DFT results

## BaMg(CO3)2 (space group R-3c)
DFT (r2SCAN) results
vibrational Helmholtz free energy at 50 K: 101 meV per atom
vibrational Helmholtz free energy at 100 K: 99 meV per atom
vibrational Helmholtz free energy at 200 K: 88 meV per atom
vibrational Helmholtz free energy at 298 K: 71 meV per atom
vibrational Helmholtz free energy at 600 K: -11 meV per atom
vibrational Helmholtz free energy at 1000 K: -169 meV per atom

## NaBaAlS3 (space group Pnma)
DFT (r2SCAN) results
vibrational Helmholtz free energy at 50 K: 37 meV per atom
vibrational Helmholtz free energy at 100 K: 33 meV per atom
vibrational Helmholtz free energy at 200 K: 15 meV per atom
vibrational Helmholtz free energy at 298 K: -14 meV per atom
vibrational Helmholtz free energy at 600 K: -142 meV per atom
vibrational Helmholtz free energy at 1000 K: -372 meV per atom

## Sr2PdH4 (space group Pnma)
DFT (r2SCAN) results
vibrational Helmholtz free energy at 50 K: 92 meV per atom
vibrational Helmholtz free energy at 100 K: 89 meV per atom
vibrational Helmholtz free energy at 200 K: 77 meV per atom
vibrational Helmholtz free energy at 298 K: 57 meV per atom
vibrational Helmholtz free energy at 600 K: -33 meV per atom
vibrational Helmholtz free energy at 1000 K: -204 meV per atom

## Ca2NbWO6 (space group P2_1/c)
r2SCAN+U results
vibrational Helmholtz free energy at 50 K: 61 meV per atom
vibrational Helmholtz free energy at 100 K: 60 meV per atom
vibrational Helmholtz free energy at 200 K: 51 meV per atom
vibrational Helmholtz free energy at 298 K: 34 meV per atom
vibrational Helmholtz free energy at 600 K: -56 meV per atom
vibrational Helmholtz free energy at 1000 K: -230 meV per atom

## TbRh2Ge2 (space group I4/mmm)
DFT (r2SCAN) results
vibrational Helmholtz free energy at 50 K: 30 meV per atom
vibrational Helmholtz free energy at 100 K: 26 meV per atom
vibrational Helmholtz free energy at 200 K: 7 meV per atom
vibrational Helmholtz free energy at 298 K: -24 meV per atom
vibrational Helmholtz free energy at 600 K: -160 meV per atom
vibrational Helmholtz free energy at 1000 K: -400 meV per atom

## ordered Sn0.5Ge0.5Te (space group R3m)
r2SCAN+rVV10 results
vibrational Helmholtz free energy at 50 K: 16 meV per atom
vibrational Helmholtz free energy at 100 K: 8 meV per atom
vibrational Helmholtz free energy at 200 K: -24 meV per atom
vibrational Helmholtz free energy at 298 K: -67 meV per atom
vibrational Helmholtz free energy at 600 K: -245 meV per atom
vibrational Helmholtz free energy at 1000 K: -541 meV per atom

## ThAg2P2 (space group P-3m1)
DFT (r2SCAN) results
vibrational Helmholtz free energy at 50 K: 28 meV per atom
vibrational Helmholtz free energy at 100 K: 22 meV per atom
vibrational Helmholtz free energy at 200 K: -1 meV per atom
vibrational Helmholtz free energy at 298 K: -35 meV per atom
vibrational Helmholtz free energy at 600 K: -182 meV per atom
vibrational Helmholtz free energy at 1000 K: -437 meV per atom

## MnV2Se4 (space group C2/m)
DFT (r2SCAN) results
vibrational Helmholtz free energy at 50 K: 31 meV per atom
vibrational Helmholtz free energy at 100 K: 28 meV per atom
vibrational Helmholtz free energy at 200 K: 10 meV per atom
vibrational Helmholtz free energy at 298 K: -19 meV per atom
vibrational Helmholtz free energy at 600 K: -151 meV per atom
vibrational Helmholtz free energy at 1000 K: -385 meV per atom

## AgGeSbO5 (space group C2/c)
DFT (r2SCAN) results
vibrational Helmholtz free energy at 50 K: 68 meV per atom
vibrational Helmholtz free energy at 100 K: 65 meV per atom
vibrational Helmholtz free energy at 200 K: 54 meV per atom
vibrational Helmholtz free energy at 298 K: 36 meV per atom
vibrational Helmholtz free energy at 600 K: -57 meV per atom
vibrational Helmholtz free energy at 1000 K: -234 meV per atom

## SrLaCoO4 (space group I4mm)
r2SCAN+U results
vibrational Helmholtz free energy at 50 K: 58 meV per atom
vibrational Helmholtz free energy at 100 K: 56 meV per atom
vibrational Helmholtz free energy at 200 K: 47 meV per atom
vibrational Helmholtz free energy at 298 K: 29 meV per atom
vibrational Helmholtz free energy at 600 K: -64 meV per atom
vibrational Helmholtz free energy at 1000 K: -244 meV per atom

## Sr2CaTe3 (space group Immm)
r2SCAN+rVV10 results
vibrational Helmholtz free energy at 50 K: 19 meV per atom
vibrational Helmholtz free energy at 100 K: 12 meV per atom
vibrational Helmholtz free energy at 200 K: -16 meV per atom
vibrational Helmholtz free energy at 298 K: -56 meV per atom
vibrational Helmholtz free energy at 600 K: -223 meV per atom
vibrational Helmholtz free energy at 1000 K: -504 meV per atom

## PaOBr3 (space group C2/m)
r2SCAN+rVV10 results
vibrational Helmholtz free energy at 50 K: 29 meV per atom
vibrational Helmholtz free energy at 100 K: 22 meV per atom
vibrational Helmholtz free energy at 200 K: -5 meV per atom
vibrational Helmholtz free energy at 298 K: -42 meV per atom
vibrational Helmholtz free energy at 600 K: -199 meV per atom
vibrational Helmholtz free energy at 1000 K: -466 meV per atom

## FeVSbO6 (space group P4_2nm)
r2SCAN+U results
vibrational Helmholtz free energy at 50 K: 74 meV per atom
vibrational Helmholtz free energy at 100 K: 73 meV per atom
vibrational Helmholtz free energy at 200 K: 67 meV per atom
vibrational Helmholtz free energy at 298 K: 54 meV per atom
vibrational Helmholtz free energy at 600 K: -21 meV per atom
vibrational Helmholtz free energy at 1000 K: -174 meV per atom

## La3Au3Sb4 (space group I-43d)
r2SCAN+rVV10 results
vibrational Helmholtz free energy at 50 K: 18 meV per atom
vibrational Helmholtz free energy at 100 K: 10 meV per atom
vibrational Helmholtz free energy at 200 K: -19 meV per atom
vibrational Helmholtz free energy at 298 K: -60 meV per atom
vibrational Helmholtz free energy at 600 K: -230 meV per atom
vibrational Helmholtz free energy at 1000 K: -515 meV per atom

## MoRu3 (space group Pmm2)
DFT (r2SCAN) results
vibrational Helmholtz free energy at 50 K: 33 meV per atom
vibrational Helmholtz free energy at 100 K: 31 meV per atom
vibrational Helmholtz free energy at 200 K: 16 meV per atom
vibrational Helmholtz free energy at 298 K: -11 meV per atom
vibrational Helmholtz free energy at 600 K: -134 meV per atom
vibrational Helmholtz free energy at 1000 K: -356 meV per atom

## β-brass (CuZn)
DFT (r2SCAN) results
vibrational Helmholtz free energy at 50 K: 27 meV per atom
vibrational Helmholtz free energy at 100 K: 22 meV per atom
vibrational Helmholtz free energy at 200 K: 1 meV per atom
vibrational Helmholtz free energy at 298 K: -31 meV per atom
vibrational Helmholtz free energy at 600 K: -174 meV per atom
vibrational Helmholtz free energy at 1000 K: -423 meV per atom

## K2Pb3(CO3)3F2 (space group P6_3/mmc)
r2SCAN+rVV10 results
vibrational Helmholtz free energy at 50 K: 78 meV per atom
vibrational Helmholtz free energy at 100 K: 74 meV per atom
vibrational Helmholtz free energy at 200 K: 57 meV per atom
vibrational Helmholtz free energy at 298 K: 33 meV per atom
vibrational Helmholtz free energy at 600 K: -77 meV per atom
vibrational Helmholtz free energy at 1000 K: -274 meV per atom

## Cu2ZnSnTe3Se (space group Cm)
r2SCAN+rVV10 results
vibrational Helmholtz free energy at 50 K: 23 meV per atom
vibrational Helmholtz free energy at 100 K: 16 meV per atom
vibrational Helmholtz free energy at 200 K: -9 meV per atom
vibrational Helmholtz free energy at 298 K: -46 meV per atom
vibrational Helmholtz free energy at 600 K: -204 meV per atom
vibrational Helmholtz free energy at 1000 K: -473 meV per atom

## Sr2SiTe2S2 (space group P2_1/m)
r2SCAN+rVV10 results
vibrational Helmholtz free energy at 50 K: 31 meV per atom
vibrational Helmholtz free energy at 100 K: 25 meV per atom
vibrational Helmholtz free energy at 200 K: 2 meV per atom
vibrational Helmholtz free energy at 298 K: -32 meV per atom
vibrational Helmholtz free energy at 600 K: -178 meV per atom
vibrational Helmholtz free energy at 1000 K: -430 meV per atom

## Ba2Ag2NpS5 (space group C2/m)
r2SCAN+rVV10 results
vibrational Helmholtz free energy at 50 K: 28 meV per atom
vibrational Helmholtz free energy at 100 K: 22 meV per atom
vibrational Helmholtz free energy at 200 K: -1 meV per atom
vibrational Helmholtz free energy at 298 K: -35 meV per atom
vibrational Helmholtz free energy at 600 K: -181 meV per atom
vibrational Helmholtz free energy at 1000 K: -436 meV per atom

## SrAl2Si2 (space group P-3m1)
DFT (r2SCAN) results
vibrational Helmholtz free energy at 50 K: 43 meV per atom
vibrational Helmholtz free energy at 100 K: 41 meV per atom
vibrational Helmholtz free energy at 200 K: 28 meV per atom
vibrational Helmholtz free energy at 298 K: 5 meV per atom
vibrational Helmholtz free energy at 600 K: -106 meV per atom
vibrational Helmholtz free energy at 1000 K: -311 meV per atom

## CsNdP4O12 (space group P2_1)
DFT (r2SCAN) results
vibrational Helmholtz free energy at 50 K: 92 meV per atom
vibrational Helmholtz free energy at 100 K: 90 meV per atom
vibrational Helmholtz free energy at 200 K: 79 meV per atom
vibrational Helmholtz free energy at 298 K: 63 meV per atom
vibrational Helmholtz free energy at 600 K: -20 meV per atom
vibrational Helmholtz free energy at 1000 K: -180 meV per atom

## (C8H14N2)Br2 (space group P-1)
r2SCAN+rVV10 results
vibrational Helmholtz free energy at 50 K: 231 meV per atom
vibrational Helmholtz free energy at 100 K: 230 meV per atom
vibrational Helmholtz free energy at 200 K: 223 meV per atom
vibrational Helmholtz free energy at 298 K: 214 meV per atom
vibrational Helmholtz free energy at 600 K: 167 meV per atom
vibrational Helmholtz free energy at 1000 K: 71 meV per atom

## MgPdF6 (space group R-3)
DFT (r2SCAN) results
vibrational Helmholtz free energy at 50 K: 60 meV per atom
vibrational Helmholtz free energy at 100 K: 59 meV per atom
vibrational Helmholtz free energy at 200 K: 49 meV per atom
vibrational Helmholtz free energy at 298 K: 31 meV per atom
vibrational Helmholtz free energy at 600 K: -61 meV per atom
vibrational Helmholtz free energy at 1000 K: -239 meV per atom